compound & system & theory & remark & activation barrier (from the adsorbed state) [eV] & transition-state energy (relative to the separated reactants) [eV] & reverse barrier (from the adsorbed products) [eV] & overall barrier (largest rise from any state to a later one, desorption included) [eV] \\
\hline
α-cristobalite SiO$_2$(101) surface with 4.9 single silanols/nm² & etch step (*O)3Si(CH3) + CF3(g) → (*O)3Si(CH2•) + CHF3(g) (CF3• taking H), periodic slab with a lateral area of 1.63 nm² & rev-vdW-DF2//r²SCAN+rVV10 & r2SCAN+rVV10 missed its lab check on barriers; a barrierless path may exist; semilocal DFT tends to lower or remove radicals' barriers & 0.43 & 0.21 & 0.52 & 0.43 \\